Calculated properties

According to DFT (PBE), Bi2NiAlO6 (P4/mmm) has an atomic volume of 11 Å³ per atom.
According to r2SCAN+D3(BJ), orthorhombic lanthanum trifluoride (Pnma, no. 62) (uniaxial strain ∥ [100]: +1%) has a hole effective mass mh* harmonically averaged over directions of 1.422 m_e, an E_strained − E_unstrained of 0.537 meV atom⁻¹ and a uniaxial stress (+ tensile, − compressive) of 1.230 GPa.
At the DFT (PBE) level, orthorhombic lead hafnium titanium oxide (Pb2HfTiO6) (Pmm2, no. 25) (remark: doubtful) shows a hole effective mass mh* harmonically averaged over directions of 0.539 m_e.
At the hybrid DFT (HSE06) level, In5AlAs6 (P-4m2) (on the lattice of In5AlP6) shows a calculated E_gap of 1.5 eV.
At the WC level, face-centered cubic iridium shows a density of states N(E) averaged over approximately EF ± 0.2 eV of 0.893 states/eV per atom and an average vF of 8.075 10⁵ m/s.
According to PET-MAD-S 1.6+D3(BJ) (machine-learned potential), trigonal copper aluminum telluride (P3m1, no. 156) (+1% biaxial strain parallel to (0001)) has an atomic volume of 27 Å³ per atom.
According to PET-OMat-S (machine-learned potential), monoclinic ruthenium palladium silicide (RuPdSi2) (P21, no. 4) has an atomic volume of 13 Å³ per atom.
At the rigid-ion Morse (force field) level, tetragonal barium strontium titanium oxide (Ba2SrTi3O9) (P4mm, no. 99) (+3% biaxial strain parallel to (100)) (remark: doubtful) shows an E_strained − E_unstrained of 14.17 meV atom⁻¹ and a mean in-plane normal stress in the tension-positive convention of 5.771 GPa.
According to PBE0@PBE, tetragonal ZrHfSi2O8 (I-4m2, no. 119) (+1.5% biaxial strain parallel to (001)) has a calculated lowest direct bandgap of 8.107 eV.
According to DFT (r2SCAN), LaYSc2O6 (Cm) (+0.75% uniaxial strain along [100]) has an effective mass of electrons of 1.40 m_e.
According to DFT-LDA, cubic rubidium tungsten oxide (RbW2O6) (Fd-3m, no. 227) (-1.6% biaxial strain parallel to (001)) has an atomic volume of 15 Å³ per atom.
At the AM05 level, ferrite (elemental iron) shows a C12 of 161.7 GPa, a C44 of 119.9 GPa, a highest spin moment of any atom of 2.140 μ_B, a Poisson's ratio (Hill) of 0.300, a vL (polycrystal) of 6.256 km/s and a speed of sound (shear waves, polycrystal) of 3.345 km/s. In the lab, it shows a C12 of 141 GPa (α, single crystal), a C44 of 112 GPa (α, single crystal, 293 K, ultrasonic), an ordered moment of 2.2 μB (bcc, for Fe, 0 K, neutron diffraction), a Poisson's ratio of 0.29 (Armco iron), a longitudinal speed of sound of 5.85 km/s (293 K, isotropic solid) and a transverse speed of sound of 3240 m/s (293 K).